Simulation summary

Crystal, Case, Method, Mean length of the stretching bonds [Å]
α-cristobalite SiO2(101) slab bearing 4.9 single silanols (≡Si-OH) per square nanometer of surface, "band of the O-H stretch of weakly hydrogen-bonded OH bonded to Si (the lower in wavenumber of 2 such; 2 modes per cell) at the reacting site before the step O-H* + MoCl5 → O-MoCl4* + HCl, simulation cell of 1.6 nm²", rev-vdW-DF2, 0.981